First-principles data

| formula | symmetry | system | functional | theoretical Eg [eV] |
|---|---|---|---|---|
| ordered Sn0.25Si0.75 | Cmcm, no. 63 | ε_biax = -3% in the (001) plane, all other strains zero | HSE06 | 0.0 |